Simulation summary

Crystal	Space group	System	Functional	Remark	Result
hexagonal Fe<sub>6</sub>HfSi<sub>6</sub>	P6/mmm	-	DFT (PBEsol)	not the ground state	electronic density of states near the Fermi level (within about 0.4 eV) 0.863 states/eV per atom; spin polarisation of the electronic states near the Fermi level -42.75 %; largest local spin magnetic moment μ<sub>spin</sub> 1.227 Bohr magnetons
orthorhombic VTiNb<sub>2</sub>O<sub>8</sub>	Pmmm	-	DFT (PBEsol)	-	electronic density of states near the Fermi level (within about 0.4 eV) 0.502 states/eV per atom; spin polarisation of the electronic states near the Fermi level 45.61 %; largest local spin magnetic moment μ<sub>spin</sub> 1.360 Bohr magnetons
monoclinic Ti<sub>5</sub>S<sub>8</sub>	C2/m	(001) plane strained biaxially by +2.4%, remaining dimensions unchanged	TPSS	-	electronic density of states near the Fermi level (within about 0.4 eV) 0.618 states/eV per atom
tetragonal NiRuHf<sub>2</sub>	P4/mmm	-	DFT (PBE)	-	electronic density of states near the Fermi level (within about 0.4 eV) 0.738 states/eV per atom
orthorhombic Co<sub>2</sub>MoVSi<sub>2</sub>	Pmn2<sub>1</sub>	(001) plane strained biaxially by +0.75%	DFT (PBEsol)	-	electronic density of states near the Fermi level (within about 0.4 eV) 0.748 states/eV per atom; E<sub>strain</sub> 1.826 meV/atom; mean in-plane stress (negative in compression) 3.166 GPa
hexagonal Zr<sub>2</sub>HfN<sub>3</sub>	P-6m2	(0001) plane strained biaxially by +1%	DFT (PBEsol)	-	electronic density of states near the Fermi level (within about 0.4 eV) 0.243 states/eV per atom; E<sub>strain</sub> 4.151 meV/atom; mean in-plane stress (negative in compression) 6.019 GPa
Sr3Ru2O5Br2	I4/mmm	+3% biaxial strain in the (001) plane	DFT (PBE)	-	electronic density of states near the Fermi level (within about 0.4 eV) 0.648 states/eV per atom
tetragonal molybdenum	I4/mmm	-	DFT (PBE)	-	electronic density of states near the Fermi level (within about 0.4 eV) 0.951 states/eV per atom
tetragonal Ti<sub>2</sub>TaBa<sub>3</sub>O<sub>9</sub>	P4/mmm	at a pressure of 9 GPa	r2SCAN meta-GGA	-	electronic density of states near the Fermi level (within about 0.4 eV) 0.181 states/eV per atom
rhombohedral titanium monosulfide	R-3m	same cell size and shape as MnS	DFT (PBEsol)	-	electronic density of states near the Fermi level (within about 0.4 eV) 1.081 states/eV per atom; highest zone-center phonon frequency of the computed cell 314.5 cm⁻¹
trigonal GeSi<sub>5</sub>C<sub>5</sub>Sn	P3m1	-	GFN1-xTB (tight binding)	-	electronic density of states near the Fermi level (within about 0.4 eV) 0.253 states/eV per atom
cubic tungsten disulfide	Fd-3m	-	DFT (PBE)	-	electronic density of states near the Fermi level (within about 0.4 eV) 0.518 states/eV per atom